{"compound": "bare Cu(111) surface", "system": "surface Cu atom (bonded to 9 Cu, and to I of the adsorbate; level with the adsorbate-free surface's top heavy atom; one of 3 alike) beside reacted HI (split into I (on Cu) and H (on Cu)), surface concentration Γ = 1.14 nm⁻²", "method": "r²SCAN+rVV10", "remark": "other products may be lower", "shortest Cu–Cu bond length [Å]": 2.49, "longest Cu–Cu bond length [Å]": 2.59, "distance from surface Cu to the bonded I atom of the adsorbate [Å]": 2.65}